Computed values

compound  space group  theory  formation energy per atom [eV atom⁻¹]
Ag5Sb  Amm2  r²SCAN  0.08
tetragonal SrYMg2  P4/mmm, No. 123  r²SCAN  -0.03
trigonal PbCrIO6  P312, No. 149  r²SCAN  -1.19
orthorhombic HfCo6Ga5  Cmmm, No. 65  r²SCAN  -0.26
orthorhombic Y3Cu2  Cmmm, No. 65  r²SCAN  -0.16
orthorhombic PtGe4  Ccce, No. 68  r²SCAN  -0.04
Rb2UPu2Se6  C2/m  r²SCAN+rVV10  -1.74
tetragonal MgCuGa5  P4/mmm, No. 123  r²SCAN  -0.03
triclinic La4CuMn3O12  P-1, No. 2  r²SCAN+U  -2.87
HfPdPt2  P4/mmm  r²SCAN  -1.08
tetragonal ordered Hf0.5Zr0.5Al  P4/mmm, No. 123  r²SCAN  -0.43
tetragonal Y3Ni2Zn  P4/mmm, No. 123  r²SCAN  -0.34
tetragonal InCrSeF2  P4/mmm, No. 123  r²SCAN  -1.78
AgCrTiS4  P2  r²SCAN  -1.05
orthorhombic LaAsSe3  Pnma, No. 62  r²SCAN  -1.18
tetragonal Ti4GeBi2  I4/mcm, No. 140  r²SCAN  -0.43
Tl3Bi3PaTe8  R-3m  r²SCAN+rVV10  -0.46
monoclinic RaYbAgS3  C2/m, No. 12  r²SCAN  -1.68
monoclinic Rb2Pt(H2O2)(CN)4  C2/c, No. 15  r²SCAN  -0.35
tetragonal Fe3Pd4Cu  I4/mmm, No. 139  r²SCAN  -0.13
GaSbS3  P21/c  r²SCAN+rVV10  -0.49
rhombohedral Cs2Rb2HgP2  R-3m, No. 166  r²SCAN+rVV10  -0.47
trigonal NaTlNpCl6  P-31c, No. 163  r²SCAN+rVV10  -1.98
tetragonal CaLa2Ga3  P4/mmm, No. 123  r²SCAN  -0.56
orthorhombic ordered Hf0.25Ti0.75In  Pmma, No. 51  r²SCAN  -0.24
tetragonal Mg6ZnIn2  P4_2/mnm, No. 136  r²SCAN  -0.07
tetragonal C4H6AgN3  I-42d, No. 122  r²SCAN+rVV10  -0.04
orthorhombic CsInBr4  Pnma, No. 62  r²SCAN+rVV10  -1.38
tetragonal TiMn3Pd12  P4/mmm, No. 123  r²SCAN  -0.44
orthorhombic SrCu5Ga2  Immm, No. 71  r²SCAN  -0.10
monoclinic Mg17MnAl11  Cm, No. 8  r²SCAN  -0.02
cubic VRuRhZn  F-43m, No. 216  r²SCAN  -0.45